Computed values

Crystal & Space group & Functional & Calculated largest eigenvalue gap in the neighborhood of the Fermi level [eV] & Calculated HOMO-LUMO gap [eV] & experiment \\
\hline
IGZO & R3m, rhombohedral & r2SCAN+D3(BJ) & 1.756 & 1.756 & InGaZnO4 (phase not stated): band gap = 3.4 eV \\